Computed values

Within DFT-HSE06, Al4Sb3Bi [Cm, #8] is found to have a theoretical bandgap of 1.40 eV.
Within DFT-PBE, zinc-blende gallium(III) antimonide [F-43m, #216] is found to have a lattice parameter along the a axis of 6.215 Å, a D_calc of 5.298 g/cm3, a mean nearest-neighbor separation of 2.691 Å, a minimum distance from Ga to its nearest neighbors of 2.691 Å and a distance from gallium to the furthest atom in its first coordination sphere of 2.691 Å. In the lab, it shows a = 6.096 Å (zincblende, 298 K) and a density of 5.61 g/cm³ (cubic).
Ge3Si [R3m] (+2.4% biaxial strain in the (11-20) plane, other dimensions held) was studied in SevenNet-0 (machine-learned potential), where its lowest zone-center optical phonon frequency (negative if imaginary) equals 72.07 cm^-1.
Within DFT-PBE, Hf5Nb2N7 [C2/m] is found to have an average volume per atom of 11.5 A^3/atom.